Compound & Space group & Case & Theory & Result \\
\hline
Hf$_{4}$RhCu & P4/mmm, No. 123 & substitutional Au on the Cu site, 1 in 4 & SG4 & mean density of states in a window of roughly ±0.4 eV centred on E$_{F}$ 0.700 states/eV per atom \\
MnP-type PtSi & - & - & LAK & mean density of states in a window of roughly ±0.4 eV centred on E$_{F}$ 0.248 states/eV per atom \\
SrMg2SnSi & I4mm & Ga substituting for Sn, 1 in 5 & r²SCAN+SOC & mean density of states in a window of roughly ±0.4 eV centred on E$_{F}$ 0.293 states/eV per atom \\
Mg2Pd3Sb & P-3m1 & - & LDA (VWN) & mean density of states in a window of roughly ±0.4 eV centred on E$_{F}$ 0.374 states/eV per atom \\
VIr$_{8}$ & I4/mmm, No. 139 & neutral Ir vacancy (next to 10 Ir and 2 V), 27-atom cell & r²SCAN+SOC & mean density of states in a window of roughly ±0.4 eV centred on E$_{F}$ 0.917 states/eV per atom \\
tetragonal CsO$_{2}$ & - & substitutional Ba on the Cs site, 1 in 8 & GGA-PBEsol & mean density of states in a window of roughly ±0.4 eV centred on E$_{F}$ 1.294 states/eV per atom \\
Pt$_{8}$CuAg & P4/m, No. 83 & - & HSE & mean density of states in a window of roughly ±0.4 eV centred on E$_{F}$ 0.631 states/eV per atom; mixing energy relative to Pt$_{4}$Cu and Pt$_{4}$Ag in the I4/m structure 1.583 meV atom⁻¹ \\
Ba3Pd2Zn4 & C2/m & - & HSE12s & mean density of states in a window of roughly ±0.4 eV centred on E$_{F}$ 0.556 states/eV per atom \\